Relaxed structures from a DFT study of W on Cd's site in CdTe (F-43m)

They can include metastable forms and reference structures, such as a clean host or a free molecule. Learned potentials proposed many of the starting structures, and made any amorphous part.

A periodic cell (Cd127Te128W, charge +2, net moment 2 μB), relaxed in DD-r2SCAN (13.3% exact exchange):
256
Lattice="-13.0835 13.0835 13.0835 13.0835 -13.0835 13.0835 13.0835 13.0835 -13.0835" pbc="T T T"
Cd 13.006 9.779 -9.779
Cd 9.778 13.007 -9.779
Te 8.177 8.178 -8.177
Te 14.723 8.206 -8.206
Te 11.456 11.456 -8.152
Te 8.205 14.723 -8.205
Cd 13.084 6.553 -6.553
Cd 6.552 13.085 -6.553
Cd 6.538 6.538 -6.538
Cd 9.796 9.797 -6.518
Te 8.173 4.905 -4.905
Te 14.722 4.919 -4.919
Te 4.904 8.173 -4.905
Te 11.453 8.177 -4.905
Te 8.176 11.453 -4.905
Te 4.918 14.722 -4.919
Cd 6.556 3.266 -3.266
Cd 13.086 3.282 -3.281
Cd 19.601 3.288 -3.287
Cd 9.812 6.539 -3.269
Cd 16.352 6.545 -3.271
Cd 3.265 6.557 -3.266
Cd 6.538 9.812 -3.269
Cd 13.079 9.807 -3.253
Cd 3.28 13.086 -3.281
Cd 9.806 13.08 -3.253
Cd 6.544 16.353 -3.272
Cd 3.287 19.602 -3.287
Te 8.196 1.64 -1.64
Te 14.712 1.64 -1.64
Te 21.235 1.628 -1.628
Te 4.877 4.878 -1.64
Te 11.452 4.91 -1.64
Te 17.988 4.908 -1.63
Te 1.639 8.197 -1.64
Te 8.164 8.165 -1.639
Te 14.723 8.174 -1.631
Te 11.443 11.444 -1.628
Te 4.909 11.452 -1.64
Te 1.639 14.712 -1.64
Te 8.173 14.723 -1.631
Te 4.907 17.989 -1.631
Te 1.627 21.236 -1.628
Te 1.522 1.523 -1.523
W -0.001 0 0
Cd 6.6 0 0
Cd 13.083 0 0
Cd 19.566 0 0
Cd 9.83 3.277 0.004
Cd 16.336 3.277 -0.004
Cd 6.53 6.531 -0.001
Cd 13.083 6.542 0
Cd -0.001 6.601 0
Cd 3.276 9.831 0.004
Cd 9.802 9.803 -0.002
Cd 0 13.084 0
Cd 6.541 13.084 0
Cd 3.276 16.337 -0.004
Cd -0.001 19.567 0
Cd 3.304 3.305 0.077
Te 1.523 -1.523 1.523
Te -1.524 1.523 1.523
Te 8.196 -1.64 1.64
Te 14.712 -1.64 1.64
Te 21.235 -1.627 1.627
Te 4.931 1.628 1.627
Te 11.455 1.64 1.64
Te 17.97 1.64 1.64
Te 1.627 4.931 1.627
Te 8.178 4.907 1.63
Te 14.714 4.91 1.64
Te -1.64 8.197 1.64
Te 4.907 8.178 1.63
Te 11.443 8.174 1.631
Te 8.173 11.444 1.631
Te 1.639 11.455 1.64
Te -1.64 14.712 1.64
Te 4.909 14.715 1.639
Te 1.639 17.971 1.639
Te -1.628 21.236 1.627
Cd 6.556 -3.265 3.266
Cd 13.085 -3.281 3.281
Cd 19.601 -3.287 3.287
Cd 9.83 0.004 3.277
Cd 16.336 -0.004 3.277
Cd 3.304 0.077 3.305
Cd 0.076 3.305 3.305
Cd 6.565 3.287 3.287
Cd 13.081 3.281 3.281
Cd 19.61 3.266 3.266
Cd 9.814 6.545 3.271
Cd 16.355 6.539 3.269
Cd -3.266 6.557 3.266
Cd 3.286 6.566 3.287
Cd 0.004 9.831 3.277
Cd 6.544 9.815 3.271
Cd 13.087 9.807 3.253
Cd -3.281 13.086 3.281
Cd 3.28 13.082 3.281
Cd 9.806 13.088 3.253
Cd -0.004 16.337 3.277
Cd 6.538 16.355 3.269
Cd -3.287 19.602 3.287
Cd 3.265 19.611 3.265
Te 8.172 -4.904 4.904
Te 14.722 -4.919 4.919
Te 4.877 -1.639 4.878
Te 11.452 -1.639 4.909
Te 17.988 -1.63 4.907
Te 1.627 1.627 4.931
Te 8.178 1.631 4.907
Te 14.714 1.64 4.91
Te -1.64 4.878 4.878
Te 4.906 4.906 4.906
Te 11.444 4.919 4.919
Te 17.994 4.905 4.905
Te -4.905 8.173 4.905
Te 1.63 8.178 4.907
Te 8.178 8.179 4.91
Te 14.714 8.177 4.905
Te 4.918 11.445 4.919
Te 11.443 11.444 4.887
Te -1.64 11.453 4.909
Te -4.919 14.722 4.919
Te 1.639 14.715 4.909
Te 8.176 14.714 4.905
Te -1.631 17.989 4.907
Te 4.904 17.995 4.904
Cd 6.537 -6.538 6.538
Cd 9.812 -3.269 6.539
Cd 16.352 -3.271 6.544
Cd 6.53 -0.001 6.53
Cd 13.083 0 6.542
Cd 9.814 3.272 6.544
Cd 16.354 3.269 6.539
Cd -6.538 6.538 6.538
Cd -0.001 6.531 6.531
Cd 6.545 6.546 6.545
Cd -3.269 9.812 6.539
Cd 3.271 9.815 6.544
Cd 9.817 9.818 6.526
Cd 0 13.084 6.542
Cd -3.272 16.353 6.544
Cd 3.269 16.355 6.539
Cd 13.084 -6.553 6.553
Cd 3.266 -3.266 6.557
Cd 0 0 6.6
Cd -3.266 3.266 6.557
Cd 3.287 3.287 6.566
Cd 13.082 6.553 6.553
Cd -6.553 13.085 6.553
Cd 6.552 13.083 6.553
Te 8.177 -8.177 8.177
Te 14.723 -8.205 8.205
Te 4.904 -4.904 8.173
Te 11.453 -4.905 8.176
Te 1.64 -1.64 8.197
Te 8.164 -1.638 8.164
Te 14.723 -1.631 8.174
Te -1.64 1.64 8.197
Te 4.907 1.63 8.178
Te 11.443 1.631 8.174
Te -4.905 4.905 8.173
Te 1.63 4.907 8.178
Te 8.178 4.911 8.179
Te 14.713 4.906 8.176
Te -8.178 8.178 8.177
Te -1.639 8.165 8.165
Te 4.91 8.179 8.179
Te 11.443 8.206 8.205
Te 1.631 11.444 8.174
Te 8.205 11.444 8.205
Te -4.905 11.454 8.176
Te -8.206 14.724 8.205
Te -1.631 14.724 8.174
Te 4.905 14.714 8.176
Cd 13.006 -9.778 9.778
Cd 9.796 -6.517 9.796
Cd 6.539 -3.269 9.812
Cd 13.079 -3.253 9.806
Cd 3.277 0.004 9.83
Cd 9.802 -0.002 9.802
Cd 0.004 3.277 9.83
Cd 6.544 3.271 9.814
Cd 13.087 3.253 9.806
Cd -3.269 6.539 9.812
Cd 3.271 6.545 9.814
Cd 9.817 6.527 9.817
Cd -6.518 9.797 9.796
Cd -0.002 9.803 9.802
Cd 6.526 9.818 9.817
Cd 13.16 9.779 9.778
Cd -9.779 13.007 9.778
Cd -3.253 13.08 9.806
Cd 3.253 13.088 9.807
Cd 9.778 13.161 9.778
Te 11.443 -1.628 11.443
Te 8.174 1.631 11.444
Te 4.918 4.919 11.445
Te 11.443 4.887 11.443
Te 1.631 8.174 11.444
Te 8.205 8.206 11.443
Te -1.629 11.444 11.443
Te 4.886 11.444 11.443
Te 11.456 -8.152 11.456
Te 8.176 -4.905 11.453
Te 4.909 -1.639 11.452
Te 1.64 1.64 11.455
Te -1.64 4.91 11.452
Te -4.906 8.177 11.453
Te -8.153 11.457 11.456
Te 11.559 11.56 11.56
Cd 9.778 -9.778 13.006
Cd -9.779 9.779 13.006
Cd 6.553 -6.553 13.085
Cd 3.281 -3.281 13.086
Cd 9.806 -3.253 13.079
Cd 0 0 13.084
Cd 6.542 0 13.084
Cd -3.281 3.281 13.086
Cd 3.281 3.281 13.081
Cd 9.806 3.253 13.087
Cd 0 6.542 13.083
Cd -6.553 6.553 13.084
Cd 6.552 6.553 13.082
Cd -3.253 9.807 13.079
Cd 3.253 9.807 13.087
Cd 9.778 9.779 13.16
Te 8.205 -8.205 14.723
Te 4.919 -4.919 14.722
Te 1.64 -1.64 14.712
Te 8.174 -1.631 14.723
Te -1.64 1.64 14.712
Te 4.909 1.64 14.715
Te -4.919 4.919 14.722
Te 1.639 4.91 14.715
Te 8.176 4.906 14.714
Te -8.206 8.206 14.723
Te -1.632 8.174 14.723
Te 4.905 8.177 14.714
Cd 3.277 -0.004 16.337
Cd -0.005 3.277 16.336
Cd 6.545 -3.271 16.353
Cd 6.539 3.27 16.355
Cd -3.272 6.545 16.352
Cd 3.269 6.539 16.355
Te 4.907 -1.63 17.989
Te 1.639 1.64 17.97
Te -1.631 4.908 17.989
Te 4.904 4.905 17.994
Cd 3.287 -3.287 19.601
Cd -0.001 0 19.566
Cd -3.288 3.287 19.601
Cd 3.265 3.266 19.61
Te 1.627 -1.627 21.236
Te -1.628 1.628 21.236

A periodic cell (Cd127Te128W, charge +1, net moment 3 μB), relaxed in DD-r2SCAN (13.3% exact exchange):
256
Lattice="-13.0835 13.0835 13.0835 13.0835 -13.0835 13.0835 13.0835 13.0835 -13.0835" pbc="T T T"
Cd 13.06 9.849 -9.845
Cd 9.851 13.063 -9.846
Te 8.178 8.178 -8.176
Te 14.71 8.222 -8.221
Te 11.458 11.458 -8.173
Te 8.222 14.71 -8.221
Cd 13.086 6.567 -6.565
Cd 6.568 13.087 -6.566
Cd 6.539 6.54 -6.539
Cd 9.81 9.81 -6.537
Te 8.17 4.903 -4.903
Te 14.717 4.926 -4.923
Te 4.902 8.171 -4.903
Te 11.45 8.18 -4.909
Te 8.18 11.451 -4.909
Te 4.926 14.717 -4.923
Cd 6.541 3.266 -3.266
Cd 13.087 3.284 -3.283
Cd 19.619 3.28 -3.273
Cd 3.265 6.543 -3.266
Cd 9.812 6.541 -3.273
Cd 16.355 6.544 -3.272
Cd 6.541 9.813 -3.273
Cd 13.082 9.809 -3.261
Cd 3.284 13.087 -3.283
Cd 9.809 13.082 -3.261
Cd 6.544 16.355 -3.272
Cd 3.281 19.617 -3.274
Te 8.186 1.637 -1.639
Te 14.714 1.643 -1.639
Te 21.256 1.63 -1.626
Te 4.887 4.888 -1.632
Te 11.451 4.91 -1.64
Te 17.991 4.907 -1.632
Te 1.637 8.187 -1.639
Te 8.171 8.171 -1.639
Te 14.723 8.175 -1.632
Te 11.445 11.445 -1.631
Te 4.91 11.452 -1.64
Te 1.642 14.714 -1.64
Te 8.175 14.723 -1.632
Te 4.907 17.991 -1.632
Te 1.63 21.253 -1.627
Te 1.542 1.546 -1.454
Cd 6.57 0.003 0.003
Cd 9.822 3.273 -0.001
Cd 16.348 3.273 -0.002
Cd 6.534 6.535 -0.003
Cd 13.085 6.541 0
Cd 0.002 6.572 0.003
Cd 3.272 9.824 -0.001
Cd 9.806 9.807 -0.001
Cd 6.541 13.085 0
Cd 13.08 13.081 0.003
Cd 3.273 16.347 -0.002
Cd 3.287 3.29 0.061
Te 1.54 -1.456 1.542
Te -1.453 1.548 1.546
Te 8.186 -1.639 1.637
Te 14.714 -1.64 1.642
Te 21.256 -1.627 1.63
Te 4.935 1.642 1.642
Te 11.451 1.634 1.634
Te 17.984 1.637 1.637
Te 1.641 4.939 1.642
Te 8.181 4.909 1.629
Te 14.72 4.908 1.638
Te -1.64 8.188 1.638
Te 4.909 8.183 1.629
Te 11.449 8.177 1.633
Te 8.177 11.45 1.633
Te 1.633 11.452 1.634
Te -1.64 14.714 1.643
Te 4.908 14.72 1.638
Te 1.636 17.983 1.637
Te -1.627 21.253 1.63
Cd 6.541 -3.266 3.266
Cd 13.087 -3.283 3.284
Cd 19.618 -3.274 3.281
Cd 9.822 -0.001 3.273
Cd 16.347 -0.002 3.273
Cd 3.285 0.061 3.286
Cd 0.061 3.292 3.291
Cd 6.566 3.287 3.287
Cd 13.085 3.269 3.269
Cd 19.63 3.265 3.265
Cd -3.267 6.543 3.267
Cd 9.816 6.543 3.267
Cd 16.361 6.54 3.27
Cd 3.287 6.569 3.288
Cd -0.002 9.824 3.274
Cd 6.543 9.817 3.267
Cd 13.09 9.808 3.262
Cd -3.284 13.088 3.284
Cd 3.269 13.086 3.27
Cd 9.808 13.091 3.262
Cd -0.002 16.347 3.274
Cd 6.539 16.362 3.27
Cd -3.275 19.617 3.281
Cd 3.264 19.63 3.265
Te 8.17 -4.903 4.903
Te 14.717 -4.923 4.926
Te 4.885 -1.632 4.886
Te 11.451 -1.64 4.91
Te 17.991 -1.632 4.907
Te 1.641 1.642 4.937
Te 8.181 1.628 4.909
Te 14.72 1.638 4.908
Te -1.633 4.889 4.889
Te 4.909 4.909 4.91
Te 11.445 4.903 4.903
Te 18.001 4.901 4.901
Te -4.904 8.171 4.903
Te 1.628 8.183 4.91
Te 8.174 8.175 4.901
Te 14.723 8.177 4.907
Te 4.904 11.446 4.904
Te 11.446 11.446 4.893
Te -1.641 11.452 4.911
Te -4.924 14.718 4.927
Te 1.638 14.72 4.909
Te 8.177 14.723 4.907
Te -1.633 17.991 4.908
Te 4.9 18.001 4.901
Cd 6.539 -6.539 6.54
Cd 3.265 -3.266 6.542
Cd 9.812 -3.273 6.541
Cd 16.355 -3.272 6.544
Cd 6.533 -0.004 6.534
Cd 13.085 -0.001 6.541
Cd -3.267 3.266 6.543
Cd 9.816 3.266 6.543
Cd 16.361 3.269 6.539
Cd -6.539 6.54 6.54
Cd -0.004 6.536 6.536
Cd 6.544 6.545 6.545
Cd 13.089 6.53 6.53
Cd -3.274 9.813 6.542
Cd 3.266 9.818 6.544
Cd 9.812 9.812 6.521
Cd -0.001 13.086 6.542
Cd 6.531 13.09 6.532
Cd 13.08 13.08 6.512
Cd -3.273 16.355 6.545
Cd 3.269 16.362 6.54
Cd 13.086 -6.565 6.568
Cd 0.002 0.002 6.571
Cd 3.286 3.287 6.568
Cd -6.567 13.087 6.569
Te 8.178 -8.176 8.178
Te 14.71 -8.22 8.222
Te 4.902 -4.903 8.171
Te 11.45 -4.909 8.18
Te 1.637 -1.639 8.187
Te 8.17 -1.639 8.171
Te 14.723 -1.632 8.175
Te -1.64 1.637 8.187
Te 4.909 1.628 8.183
Te 11.449 1.632 8.177
Te -4.903 4.903 8.171
Te 1.628 4.91 8.183
Te 8.174 4.9 8.175
Te 14.723 4.906 8.177
Te -8.177 8.178 8.178
Te -1.64 8.172 8.172
Te 4.9 8.175 8.175
Te 11.433 8.163 8.163
Te 1.632 11.45 8.178
Te 8.166 11.434 8.166
Te -4.91 11.451 8.181
Te -8.222 14.71 8.223
Te -1.633 14.723 8.176
Te 4.907 14.723 8.178
Cd 13.133 9.745 9.746
Cd 9.81 -6.536 9.81
Cd 6.54 -3.273 9.813
Cd 13.082 -3.261 9.809
Cd 3.272 -0.002 9.824
Cd 9.806 -0.002 9.806
Cd -0.002 3.273 9.824
Cd 6.543 3.266 9.817
Cd 13.09 3.261 9.808
Cd -3.274 6.541 9.813
Cd 3.266 6.544 9.817
Cd 9.812 6.52 9.812
Cd -6.538 9.811 9.811
Cd -0.002 9.807 9.807
Cd 6.521 9.812 9.813
Cd -3.262 13.082 9.81
Cd 3.261 13.091 9.809
Cd 9.751 13.131 9.751
Cd 13.061 -9.844 9.85
Cd -9.848 13.062 9.852
Te 11.444 -1.631 11.445
Te 8.177 1.632 11.45
Te 4.903 4.903 11.446
Te 11.446 4.892 11.446
Te 1.632 8.178 11.45
Te 8.164 8.164 11.434
Te -1.632 11.445 11.446
Te 4.893 11.446 11.447
Te 11.416 11.409 11.414
Te 11.458 -8.172 11.459
Te 8.179 -4.909 11.451
Te 4.909 -1.64 11.452
Te 1.633 1.634 11.452
Te -1.641 4.91 11.452
Te -4.91 8.18 11.451
Te -8.174 11.459 11.459
W 12.965 12.969 12.968
Cd 9.851 -9.845 13.062
Cd 6.567 -6.565 13.087
Cd 3.283 -3.283 13.088
Cd 9.809 -3.261 13.082
Cd 6.54 -0.001 13.086
Cd 13.081 0.003 13.081
Cd -3.283 3.284 13.088
Cd 3.269 3.269 13.086
Cd 9.808 3.261 13.091
Cd -0.001 6.541 13.086
Cd 6.53 6.53 13.09
Cd 13.08 6.511 13.08
Cd -6.566 6.568 13.087
Cd 9.747 9.747 13.133
Cd -3.262 9.809 13.083
Cd 3.261 9.809 13.091
Cd -9.847 9.85 13.061
Cd 0.002 13.081 13.081
Cd 6.513 13.081 13.081
Te 8.222 -8.22 14.711
Te 4.926 -4.923 14.718
Te 1.642 -1.64 14.715
Te 8.175 -1.632 14.724
Te -1.64 1.643 14.715
Te 4.908 1.638 14.72
Te -4.924 4.927 14.718
Te 1.637 4.909 14.72
Te 8.176 4.906 14.723
Te -8.222 8.222 14.71
Te -1.633 8.176 14.724
Te 4.906 8.177 14.723
Cd 3.272 -0.002 16.348
Cd -0.002 3.274 16.348
Cd 6.544 -3.272 16.355
Cd 6.539 3.269 16.362
Cd -3.273 6.545 16.355
Cd 3.269 6.54 16.362
Te 4.907 -1.632 17.991
Te 1.636 1.637 17.984
Te -1.633 4.908 17.991
Te 4.9 4.901 18.001
Cd 3.28 -3.274 19.618
Cd -3.274 3.281 19.619
Cd 3.264 3.265 19.63
Te 1.63 -1.627 21.255
Te -1.627 1.63 21.256

A periodic cell (Cd127Te128W, net moment 4 μB), relaxed in DD-r2SCAN (13.3% exact exchange):
256
Lattice="-13.0835 13.0835 13.0835 13.0835 -13.0835 13.0835 13.0835 13.0835 -13.0835" pbc="T T T"
Te 11.461 11.462 -8.256
Cd 9.832 9.833 -6.596
Cd 6.542 6.543 -6.54
Te 8.184 4.911 -4.908
Te 4.91 8.184 -4.908
Te 11.45 8.194 -4.938
Te 8.194 11.451 -4.938
Cd 6.555 3.273 -3.269
Cd 13.085 3.286 -3.278
Cd 19.601 3.28 -3.276
Cd 3.272 6.555 -3.269
Cd 9.824 6.559 -3.288
Cd 16.344 6.555 -3.283
Cd 6.558 9.824 -3.288
Cd 13.083 9.823 -3.292
Cd 3.285 13.086 -3.278
Cd 9.822 13.084 -3.292
Cd 6.554 16.345 -3.283
Cd 3.279 19.602 -3.277
Te 8.194 1.643 -1.634
Te 14.711 1.646 -1.634
Te 21.225 1.644 -1.633
Te 4.948 4.949 -1.645
Te 11.453 4.925 -1.642
Te 17.973 4.922 -1.639
Te 1.642 8.195 -1.634
Te 8.2 8.201 -1.645
Te 14.712 8.191 -1.645
Te 4.924 11.454 -1.642
Te 11.454 11.455 -1.647
Te 1.646 14.712 -1.634
Te 8.191 14.713 -1.645
Te 4.921 17.974 -1.639
Te 1.644 21.226 -1.633
Te 1.651 1.651 -1.457
W -0.001 0 0.001
Cd 6.567 0 0.001
Cd 13.083 0 0.001
Cd 19.598 0 0.001
Cd 9.824 3.287 -0.002
Cd 16.342 3.287 0.003
Cd 3.354 3.355 0.041
Cd -0.001 6.568 0.001
Cd 6.575 6.575 0.006
Cd 13.083 6.559 0.001
Cd 3.286 9.825 -0.001
Cd 9.828 9.829 0.003
Cd -0.001 13.084 0.001
Cd 6.558 13.084 0.001
Cd 3.286 16.342 0.003
Cd -0.001 19.599 0.001
Te 4.941 1.644 1.634
Te 11.455 1.646 1.635
Te 17.972 1.643 1.635
Te 1.644 4.942 1.634
Te 8.193 4.922 1.64
Te 14.713 4.925 1.644
Te 4.921 8.193 1.64
Te 11.454 8.191 1.647
Te 1.646 11.455 1.635
Te 8.191 11.455 1.647
Te 4.924 14.714 1.644
Te 1.642 17.972 1.635
Cd 3.244 -0.021 3.174
Cd 22.921 0.021 3.174
Cd -0.021 3.245 3.174
Cd 0.02 22.922 3.174
Cd 6.555 -3.273 3.271
Cd 19.601 -3.279 3.278
Cd 9.824 0.002 3.266
Cd 16.342 -0.002 3.266
Cd 6.564 3.28 3.278
Cd 13.08 3.286 3.28
Cd 19.611 3.273 3.271
Cd 3.279 6.565 3.278
Cd 9.822 6.555 3.284
Cd 16.342 6.559 3.289
Cd 0.001 9.825 3.266
Cd 6.554 9.822 3.284
Cd 13.083 9.823 3.294
Cd 3.285 13.081 3.28
Cd 9.822 13.084 3.294
Cd -0.003 16.343 3.266
Cd 6.558 16.343 3.289
Cd -3.28 19.602 3.278
Cd 3.272 19.612 3.271
Te 1.621 1.622 4.827
Te 8.184 -4.911 4.909
Te 14.713 -4.922 4.926
Te 4.882 -1.629 4.858
Te 11.453 -1.637 4.904
Te 17.977 -1.632 4.906
Te 8.188 1.633 4.906
Te 14.713 1.637 4.904
Te 21.283 1.629 4.858
Te -1.63 4.883 4.858
Te 4.909 4.91 4.898
Te 11.453 4.922 4.926
Te 17.982 4.911 4.909
Te -4.912 8.185 4.909
Te 1.632 8.189 4.906
Te 8.185 8.186 4.925
Te 14.716 8.194 4.939
Te -1.637 11.454 4.904
Te 4.921 11.454 4.926
Te 11.453 11.454 4.94
Te -4.922 14.714 4.926
Te 1.636 14.714 4.904
Te 8.194 14.717 4.939
Te -1.633 17.978 4.906
Te 4.91 17.983 4.909
Te 1.629 21.284 4.858
Cd 6.542 -6.543 6.542
Cd 3.267 -3.268 6.512
Cd 9.813 -3.266 6.54
Cd 16.349 -3.27 6.545
Cd -0.001 0 6.492
Cd 6.521 -0.005 6.51
Cd 13.083 0 6.543
Cd 19.645 0.005 6.51
Cd -3.269 3.268 6.512
Cd 3.25 3.251 6.488
Cd 9.817 3.27 6.545
Cd 16.353 3.266 6.54
Cd -6.544 6.543 6.542
Cd -0.006 6.522 6.51
Cd 6.54 6.541 6.543
Cd -3.267 9.814 6.54
Cd 3.269 9.818 6.545
Cd -0.001 13.084 6.543
Cd -3.271 16.35 6.545
Cd 3.265 16.353 6.54
Cd 0.005 19.646 6.51
Cd 13.088 -6.562 6.575
Cd 13.077 6.562 6.575
Cd 9.815 9.816 6.573
Cd -6.563 13.089 6.575
Cd 6.561 13.078 6.575
Te 1.629 -1.629 8.145
Te -1.63 1.63 8.145
Te 4.888 1.633 8.146
Te 1.632 4.889 8.146
Te 8.173 -8.174 8.187
Te 14.712 -8.201 8.227
Te 4.897 -4.898 8.16
Te 11.45 -4.895 8.179
Te 8.161 -1.63 8.159
Te 14.72 -1.63 8.181
Te 11.446 1.63 8.181
Te 18.004 1.63 8.159
Te -4.899 4.898 8.16
Te 8.172 4.899 8.176
Te 14.715 4.895 8.179
Te -8.174 8.174 8.187
Te -1.631 8.162 8.159
Te 4.898 8.173 8.176
Te 11.453 8.201 8.227
Te 1.629 11.447 8.181
Te -4.895 11.451 8.179
Te 8.2 11.454 8.227
Te -8.201 14.713 8.227
Te -1.631 14.72 8.181
Te 4.894 14.716 8.179
Te 1.629 18.005 8.159
Cd 9.803 -6.518 9.807
Cd 6.528 -3.261 9.801
Cd 13.081 -3.259 9.819
Cd 3.26 0 9.791
Cd 9.797 -0.002 9.805
Cd -0.001 3.261 9.791
Cd 6.524 3.259 9.796
Cd 13.085 3.259 9.819
Cd -3.262 6.529 9.801
Cd 3.259 6.525 9.796
Cd 9.81 6.528 9.814
Cd -6.519 9.804 9.807
Cd -0.003 9.797 9.805
Cd 6.527 9.811 9.814
Cd -3.26 13.081 9.819
Cd 3.258 13.086 9.819
Cd 13.103 -9.838 9.911
Cd 13.062 9.838 9.911
Cd -9.839 13.104 9.911
Cd 9.838 13.063 9.911
Te 8.161 -4.89 11.445
Te 4.892 -1.629 11.438
Te 11.437 -1.628 11.45
Te 1.628 1.628 11.437
Te 8.158 1.63 11.441
Te -1.63 4.892 11.438
Te 4.882 4.883 11.438
Te 11.44 4.889 11.45
Te 8.134 8.135 11.439
Te -4.891 8.162 11.445
Te 1.629 8.159 11.441
Te -1.629 11.437 11.449
Te 4.888 11.441 11.45
Te 11.439 -8.142 11.451
Te -8.143 11.439 11.451
Te 11.432 11.432 11.627
Cd 9.728 -9.729 13.044
Cd -9.73 9.729 13.044
Cd 6.507 -6.508 13.08
Cd 3.254 -3.255 13.082
Cd 9.796 -3.259 13.087
Cd -0.001 0 13.084
Cd 6.524 0 13.084
Cd -3.256 3.255 13.082
Cd 3.254 3.255 13.087
Cd 9.796 3.259 13.082
Cd -6.509 6.508 13.079
Cd -0.001 6.524 13.084
Cd 6.507 6.508 13.089
Cd 9.728 9.729 13.124
Cd -3.259 9.797 13.087
Cd 3.258 9.797 13.082
Te 11.431 -11.432 14.542
Te -11.433 11.432 14.541
Te 8.134 -8.134 14.73
Te 4.882 -4.883 14.73
Te 11.44 -4.889 14.719
Te 1.628 -1.628 14.732
Te 8.158 -1.63 14.727
Te -1.629 1.628 14.732
Te 4.891 1.629 14.73
Te 11.436 1.628 14.719
Te -4.884 4.883 14.73
Te 1.628 4.892 14.73
Te 8.161 4.89 14.724
Te -8.135 8.135 14.73
Te 11.438 8.142 14.718
Te -1.631 8.159 14.727
Te 4.889 8.162 14.724
Te -4.889 11.441 14.719
Te 1.628 11.437 14.719
Te 8.141 11.439 14.718
Cd 9.81 -6.528 16.354
Cd 6.524 -3.259 16.373
Cd 3.26 0 16.377
Cd 9.797 0.003 16.363
Cd -0.001 3.261 16.378
Cd 6.528 3.261 16.368
Cd -3.26 6.525 16.373
Cd 3.261 6.529 16.368
Cd 0.002 9.797 16.363
Te 4.888 -1.633 18.023
Te 1.629 1.63 18.024
Te -1.634 4.889 18.023
Te 4.897 4.898 18.008
Te 8.173 8.174 17.981
Cd 3.25 -3.251 19.681
Cd -0.001 0 19.676
Cd -3.251 3.251 19.681
Cd 3.267 3.268 19.656
Te 1.621 -1.622 21.341
Te -1.622 1.622 21.341
